DFT results

CrB-type zirconium monosilicide (111) by RPBE → adsorption energy of intact H2O (RPBE) -0.56 eV
LiRhTe2 (0001) (P-3m1) by RPBE → adsorption energy of intact H2O (RPBE) -0.55 eV
ScRuSn (001) (I4/mmm) by RPBE → adsorption energy of intact H2O (RPBE) -0.53 eV
Sc4TiN5 (C2/m), (31-2) surface by RPBE → adsorption energy of intact H2O (RPBE) -0.36 eV
Tb4Bi3Te (001) (I4/mmm) by RPBE → adsorption energy of intact H2O (RPBE) -0.55 eV
Na3Sn4S8 (001) (C2/m) by RPBE → adsorption energy of intact H2O (RPBE) -0.37 eV
ZrTa2B4 (112) (Immm) by RPBE → adsorption energy of intact H2O (RPBE) -0.72 eV
Sc3AsTe3 (001) (P2_1/m) by RPBE → adsorption energy of intact H2O (RPBE) -0.52 eV